First-principles data

CH3C(O)CHC(CH2)O* + O* → CH2C(O)CHC(CH2)O* + OH* step on the (10-11) surface of Ru
functional: RPBE//rev-vdW-DF2
remark: not checked against measurements
surface reaction energy ΔE, each adsorbate in its own cell: 0.31 eV